Compound  Symmetry  Method  Result
PbCdSnTeSe2  Cm  GGA-PBEsol  mass density 7.340 g/cm3; mean distance to the closest neighbouring atom 2.908 angstrom; cell length a 18.48 angstrom; b 4.286 angstrom; unit cell dimension c 8.513 angstrom; lattice parameter β (conventional cell) 103.7 deg
Zr4C3N  Pm-3m  GGA-PBEsol  mass density 6.883 g/cm3; mean distance to the closest neighbouring atom 2.322 angstrom; cell length a 4.643 angstrom; average distance between N and its 6 nearest neighbours 2.322 angstrom; average distance between C and its 6 nearest neighbours 2.322 angstrom
Hg2Mg3ZnSe6  P1  GGA-PBEsol  mass density 5.321 g/cm3; mean distance to the closest neighbouring atom 2.528 angstrom; cell length a 7.280 angstrom; b 7.281 angstrom; unit cell dimension c 7.283 angstrom; average distance between Zn and its 4 nearest neighbours 2.458 angstrom
B4P3N  Pm-3m  GGA-PBE  mass density 3.419 g/cm3; mean distance to the closest neighbouring atom 2.089 angstrom; cell length a 4.178 angstrom; average distance between P and its 6 nearest neighbours 2.089 angstrom; average distance between N and its 6 nearest neighbours 2.089 angstrom
Hf3TiO8  C222  GGA-PBEsol  mass density 7.480 g/cm3; mean distance to the closest neighbouring atom 1.999 angstrom; cell length a 5.541 angstrom; b 10.28 angstrom; unit cell dimension c 5.547 angstrom; average distance between Ti and its 6 nearest neighbours 1.977 angstrom
Hf4C3N  Pm-3m  GGA-PBE  mass density 12.87 g/cm3; mean distance to the closest neighbouring atom 2.310 angstrom; cell length a 4.619 angstrom; average distance between N and its 6 nearest neighbours 2.310 angstrom; average distance between C and its 6 nearest neighbours 2.310 angstrom
CdMgAl4O8  F-43m  GGA-PBEsol  mass density 4.414 g/cm3; mean distance to the closest neighbouring atom 1.941 angstrom; cell length a 8.246 angstrom; average distance between Al and its 6 nearest neighbours 1.932 angstrom
AgPb4  Ccce  GGA-PBEsol  mass density 11.06 g/cm3; mean distance to the closest neighbouring atom 2.933 angstrom; cell length a 6.874 angstrom; b 12.05 angstrom; unit cell dimension c 6.789 angstrom; average distance between Ag and its 8 nearest neighbours 2.966 angstrom